First-principles data

r²SCAN shifted to the HSE06 gap gives orthorhombic SrPdP₂O₇ in #74 a calculated onset above band gap of 2.17 eV, an onset of direct absorption at 10 per μm of 5.29 eV, a direct absorption at 589 nm of 0.00 per μm and an efficiency of an ideal solar cell 0.5 μm thick by direct absorption of 0.5 %.
r²SCAN+U shifted to the HSE06 gap predicts that Ni5O6 in C2/m has a calculated onset above band gap of 0.34 eV, an onset of direct absorption at 10 per μm of 2.08 eV, a direct absorption at 589 nm of 12 per μm and an efficiency of an ideal solar cell 0.5 μm thick by direct absorption of 18.8 %.
r²SCAN shifted to the HSE06 gap gives CaZr4N6 in Cmcm a calculated onset above band gap of 0.18 eV, an onset of direct absorption at 10 per μm of 2.38 eV, a direct absorption at 589 nm of 5.5 per μm and an efficiency of an ideal solar cell 0.5 μm thick by direct absorption of 25.6 %.
r²SCAN+rVV10 shifted to the HSE06 gap gives C12H17Cl2NO4 in P-1 a calculated onset above band gap of 0.17 eV, an onset of direct absorption at 10 per μm of 3.20 eV, a direct absorption at 589 nm of 0.00 per μm and an efficiency of an ideal solar cell 0.5 μm thick by direct absorption of 11.0 %.
r²SCAN+rVV10 shifted to the HSE06 gap gives tetragonal TlGa₂I₃ in #139 a calculated onset above band gap of 0.09 eV, an onset of direct absorption at 10 per μm of 3.01 eV, a direct absorption at 589 nm of 0.00 per μm and an efficiency of an ideal solar cell 0.5 μm thick by direct absorption of 17.1 %.
r²SCAN shifted to the HSE06 gap predicts that Ag3RuI2F6 in C2/m has a calculated onset above band gap of 0.06 eV, an onset of direct absorption at 10 per μm of 1.26 eV, a direct absorption at 589 nm of 5.3 per μm and an efficiency of an ideal solar cell 0.5 μm thick by direct absorption of 27.1 %.
r²SCAN+rVV10 shifted to the HSE06 gap gives trigonal ordered W₀.₂₅Mo₀.₇₅SeS in #156 a calculated onset above band gap of 0.89 eV, an onset of direct absorption at 10 per μm of 2.08 eV, a direct absorption at 589 nm of 11 per μm and an efficiency of an ideal solar cell 0.5 μm thick by direct absorption of 11.5 %.
r²SCAN+rVV10 shifted to the HSE06 gap gives tetragonal Cs₂InI₅ in #107 a calculated onset above band gap of 0.18 eV, an onset of direct absorption at 10 per μm of 3.18 eV, a direct absorption at 589 nm of 0.00 per μm and an efficiency of an ideal solar cell 0.5 μm thick by direct absorption of 10.9 %.
r²SCAN+U shifted to the HSE06 gap gives orthorhombic NaV₂O₄ in #26 a calculated onset above band gap of 0.06 eV, an onset of direct absorption at 10 per μm of 1.68 eV, a direct absorption at 589 nm of 44 per μm and an efficiency of an ideal solar cell 0.5 μm thick by direct absorption of 30.2 %.
r²SCAN+rVV10 shifted to the HSE06 gap predicts that NaPdPaTe3 in Cmcm has a calculated onset above band gap of 0.31 eV, an onset of direct absorption at 10 per μm of 1.67 eV, a direct absorption at 589 nm of 35 per μm and an efficiency of an ideal solar cell 0.5 μm thick by direct absorption of 23.8 %.
r²SCAN+U shifted to the HSE06 gap gives monoclinic Ca₂BiMnO₆ in #12 a calculated onset above band gap of 0.75 eV, an onset of direct absorption at 10 per μm of 2.84 eV, a direct absorption at 589 nm of 0.26 per μm and an efficiency of an ideal solar cell 0.5 μm thick by direct absorption of 11.9 %.
r²SCAN+rVV10 shifted to the HSE06 gap predicts that rhombohedral Ir(SH)S in #160 has a calculated onset above band gap of 0.15 eV, an onset of direct absorption at 10 per μm of 3.05 eV, a direct absorption at 589 nm of 0.00 per μm and an efficiency of an ideal solar cell 0.5 μm thick by direct absorption of 9.5 %.
r²SCAN+rVV10 shifted to the HSE06 gap predicts that tetragonal Cu₉In₁₁Se₂₀ in #82 has a calculated onset above band gap of 0.35 eV, an onset of direct absorption at 10 per μm of 0.71 eV, a direct absorption at 589 nm of 21 per μm and an efficiency of an ideal solar cell 0.5 μm thick by direct absorption of 6.2 %.
r²SCAN+rVV10 shifted to the HSE06 gap predicts that tetragonal Rb₅AuO₂S in #123 has a calculated onset above band gap of 0.56 eV, an onset of direct absorption at 10 per μm of 3.86 eV, a direct absorption at 589 nm of 0.00 per μm and an efficiency of an ideal solar cell 0.5 μm thick by direct absorption of 3.0 %.
r²SCAN+rVV10 shifted to the HSE06 gap gives Ba2AlSbSe5 in Cmc21 a calculated onset above band gap of 0.38 eV, an onset of direct absorption at 10 per μm of 2.80 eV, a direct absorption at 589 nm of 0.00 per μm and an efficiency of an ideal solar cell 0.5 μm thick by direct absorption of 13.5 %.
r²SCAN shifted to the HSE06 gap gives monoclinic Na₂TiSe₃ in #12 a calculated onset above band gap of 0.29 eV, an onset of direct absorption at 10 per μm of 1.96 eV, a direct absorption at 589 nm of 41 per μm and an efficiency of an ideal solar cell 0.5 μm thick by direct absorption of 21.1 %.
r²SCAN+U shifted to the HSE06 gap gives triclinic Ti₅O₉ in #1 a calculated onset above band gap of 0.12 eV, an onset of direct absorption at 10 per μm of 1.33 eV, a direct absorption at 589 nm of 19 per μm and an efficiency of an ideal solar cell 0.5 μm thick by direct absorption of 28.6 %.
r²SCAN+rVV10 shifted to the HSE06 gap predicts that rhombohedral Cs₃CeAc₃S₈ in #166 has a calculated onset above band gap of 0.22 eV, an onset of direct absorption at 10 per μm of 2.89 eV, a direct absorption at 589 nm of 0.00 per μm and an efficiency of an ideal solar cell 0.5 μm thick by direct absorption of 7.4 %.
r²SCAN+rVV10 shifted to the HSE06 gap predicts that monoclinic CsAsP₂Se₇ in #5 has a calculated onset above band gap of 0.37 eV, an onset of direct absorption at 10 per μm of 2.52 eV, a direct absorption at 589 nm of 0.00 per μm and an efficiency of an ideal solar cell 0.5 μm thick by direct absorption of 12.7 %.
r²SCAN shifted to the HSE06 gap predicts that rhombohedral La₂MgRuO₆ in #148 has a calculated onset above band gap of 0.19 eV, an onset of direct absorption at 10 per μm of 2.09 eV, a direct absorption at 589 nm of 22 per μm and an efficiency of an ideal solar cell 0.5 μm thick by direct absorption of 9.3 %.
r²SCAN+rVV10 shifted to the HSE06 gap predicts that beta-ReCl₄ in #13 has a calculated onset above band gap of 0.02 eV, an onset of direct absorption at 10 per μm of 2.72 eV, a direct absorption at 589 nm of 0.00 per μm and an efficiency of an ideal solar cell 0.5 μm thick by direct absorption of 14.0 %.
r²SCAN+U+rVV10 shifted to the HSE06 gap predicts that RbHg2MnCl8 in P-1 has a calculated onset above band gap of 0.13 eV, an onset of direct absorption at 10 per μm of 3.01 eV, a direct absorption at 589 nm of 0.00 per μm and an efficiency of an ideal solar cell 0.5 μm thick by direct absorption of 13.0 %.
r²SCAN shifted to the HSE06 gap gives tetragonal AgPbSeF in #129 a calculated onset above band gap of 0.41 eV, an onset of direct absorption at 10 per μm of 2.40 eV, a direct absorption at 589 nm of 0.00 per μm and an efficiency of an ideal solar cell 0.5 μm thick by direct absorption of 11.8 %.
r²SCAN shifted to the HSE06 gap gives RuOF2 in P21/c a calculated onset above band gap of 0.10 eV, an onset of direct absorption at 10 per μm of 2.23 eV, a direct absorption at 589 nm of 0.00 per μm and an efficiency of an ideal solar cell 0.5 μm thick by direct absorption of 18.7 %.